First-principles data

Q: What does PBEsol+DMFT give for V2Se in P4/nmm?
A: The largest paramagnetic-state d-shell local moment at long times is 0.270 Bohr magnetons, the max. instantaneous d moment is 1.904 Bohr magnetons and the m*/m_band is 1.304.

Q: What does DFT-r2SCAN give for CdLaCuGa2 in I-4m2?
A: The room-temperature resistivity is 15.6 μΩ-cm.